Simulation summary

compound, system, method, remark, result
free-standing (001) slab of monoclinic (P21/c) HfO2 with 6 cation layers, "2×1 cell, bare faces, 2 indium in place of hafnium and 1 oxygen vacancy per 53 Å² cell, dopants in the middle layers", r2SCAN on r2SCAN+rVV10 geometries, not checked against measurements, "dopant solution energy per In atom, bixbyite In2O3 consumed and monoclinic HfO2 released 1.023 eV per In; size of the change in the vacuum-level discontinuity caused by doping 0.51 eV"
"hydroxylated bixbyite In2O3(111), with 3.4 bridging OH per nm²", "C atom (bonded to H and 2 O, and to O of the surface) of intact adsorbed HCOOH, coverage 0.56 per nm²", PBEsol ΔSCF on r2SCAN+rVV10 geometries, "at best metastable, as a reacted form is lower", "C 1s binding energy (referenced to the vacuum level of the adsorbate-free surface, calibrated to one measured line) 292.83 eV"
"initially bare GaN(10-10), after adsorbing 8.1 H per nm²", "reaction 1/2 H2(g) → H(surface), 0.99 nm² cell", HSE06//r2SCAN+rVV10, not checked against measurements, "coverage-averaged reaction energy, 0 → this coverage -0.98 eV; mean energy change of the reaction on going from 6.1 nm⁻² to this coverage -1.01 eV"
reaction H2O* + O* → 2 OH* on Ru/Si-terminated CsCl-type RuSi(110) precovered with 14.4 Si per nm², periodic surface cell of 0.97 square nanometres, harmonic transition-state theory on optB88-vdW//rev-vdW-DF2, the same calculation in rev-vdW-DF2 missed its lab check on clean surfaces' barriers; the surface itself rearranges; an adsorbed state may be short-lived, "log₁₀(k_−1/s⁻¹), reverse step, per site with θ = 1 for each reacting adsorbate, T = 300 °C 7.4"
"Zn-doped GaP (F-43m, 3.9×10²⁰ cm⁻³, 1.56% of Ga sites substituted)", "periodically doped with neutral impurities, r2SCAN cell parameters from before doping", r2SCAN, the same calculation in HSE06 missed its lab check, spin-orbit correction to the optical mass of the rigid-band host at equal hole concentration 7 %
an extra Mo atom in amorphous MgSiO3, mean over cells' lowest sites, PBEsol on r2SCAN geometries, not checked against measurements; a learned potential made the glass, (4+/3+) thermodynamic transition level above the valence band edge 0.59 eV; (3+/1+) thermodynamic transition level above the valence band edge 2.26 eV; (1+/0) thermodynamic transition level above the valence band edge 2.64 eV
gas-phase reaction SiCl3I + HI → SiCl2I2 + HCl, -, transition-state theory with Eckart tunneling on r2SCAN-D4//ωB97X-D3(BJ), the same calculation in ωB97M-V missed its lab check on rates, log10 k_HPL at 100 °C (k in cm³/molecule/s) -35.8; log10 k_HPL at 200 °C (k in cm³/molecule/s) -31.0; log10 k_HPL at 300 °C (k in cm³/molecule/s) -27.9; log10 k_HPL at 400 °C (k in cm³/molecule/s) -25.6
reaction Al(iPr-amd)Cl2* → AlCl2* + iPr-amd* on Al/Cu-terminated θ-CuAl2(101), "iPr-amd: N,N'-diisopropylacetamidinate", r2SCAN+rVV10//rev-vdW-DF2, this method puts whole depositions too far uphill, reaction energy with each species adsorbed separately 0.30 eV
"loss of one Cl atom from adsorbed AlH(CH3)2Cl to the Al/Ru-terminated RuAl(110) surface, leaving AlH(CH3)2* and Cl*", -, RPBE//rev-vdW-DF2, the saddle is mainly another motion than the bond's breaking; further bonds break past the saddle, activation energy (Ea) relative to the adsorbed reactant state 0.00 eV
gas-phase dissociative ionization e⁻ + ScPhCl2 → ScPhCl + Cl⁺ + 2 e⁻, -, r2SCAN-D4//ωB97X-D3(BJ), not checked against measurements, thermodynamic threshold energy at 0 K 18.36 eV
a layer of atomic N on the Al-terminated Al3Ti(110) surface, 10.0 N atoms/nm², r2SCAN+rVV10 on rescaled rev-vdW-DF2 geometries, "the same calculation in rev-vdW-DF2 missed its lab check on pure metals; the layer reconstructs the surface, and other reconstructions may be lower; metastable, as a structure with a displaced host atom lies over 1 eV lower", "mean adsorption energy per N atom, N taken from gaseous NH3 minus 3/2 H2, negative if exothermic -0.35 eV"
amorphous In-Ga-Zn oxide (In:Ga:Zn = 1:4:1), "Zn atom (bonded to 4 O and 1 H; to 5 O without the defect; 1.97 Å from the defect) at an O vacancy holding one H (charge -1; as H on metal; the missing O was bonded to 1 In, 1 Ga and 2 Zn; nearest metals Zn at 1.9 Å, Zn at 2.0 Å, Ga at 2.2 Å, In at 2.2 Å and Ga at 3.4 Å)", r2SCAN, "not checked against measurements; a learned potential made the glass; metals trap two of the electrons, and in HSE06 such forms are almost never as stable as charge +1; includes a lasting rearrangement of the glass; without the cell's charged background, about 0.2 eV higher per unit of positive charge; with the core hole its sign may differ", initial-state Zn 1s binding energy relative to the average for zinc in the defect-free film 0.49 eV; change in the atom's initial-state Zn 1s binding energy on introducing the defect 0.21 eV
reaction Ir(cod)(Cp)* → Ir(Cp)* + cod* on Ir(111) precovered with 5.6 NH per nm², "1.61 nm² cell, cod: 1,5-cyclooctadiene", RPBE//rev-vdW-DF2, the layer has a lower arrangement that the search missed; the search may have missed a lower arrangement of the layer; DFT didn't follow the whole path; it binds differently on the clean surface; the clean surface's value is doubtful, "transition-state destabilization relative to the clean surface, both energies referenced to the gas (positive = less stable) -0.32 eV"
β-Si3N4(0001) with 6.0 NH2 and 6.0 NH per nm², "band of the bend of NH bonded to two Si (one mode per cell) at the reacting site after the step N-H* + N-HfCl3* → (N)2HfCl2* + HCl (earlier: HfCl4 binds at N-H and loses Cl as HCl), 1.5 nm² cell", rev-vdW-DF2, such values missed their lab check in r2SCAN+rVV10; the product may have lower forms, harmonic vibrational frequency 1162 cm^-1
low-density a-InGaZnO4 model with ρ = 5.24 g·cm⁻³, "O atom (bonded to 1 In and 2 Ga; 2.22 Å from the defect) at interstitial H (charge +1; as a hydroxyl; nearest metals Ga at 2.4 Å, Ga at 2.6 Å, In at 2.8 Å, In at 3.1 Å and Zn at 3.3 Å)", r2SCAN, such values missed their lab check; a learned potential made the glass; includes a lasting rearrangement of the glass, electric quadrupole coupling constant C_Q of the O-17 nucleus 4.27 MHz; η (EFG) 0.67
arsenic-doped Si3Ge (P-4m2) containing 3.8×10²⁰ cm⁻³ of substitutional As_Si (1.04% of that sublattice), "ordered alloy, periodic neutral dopants, site beside 2 Si and 2 Ge, undoped r2SCAN lattice, site symmetry mm2, no SOC", r2SCAN, "the same calculation in HSE06 missed its lab check; another form is close in energy, and other methods may prefer it", "m*e,opt of the undoped host in the RBA at matched carrier density 0.432 m_e; unscreened ħω_p (undoped host, rigid bands, same electron concentration) 1.10 eV"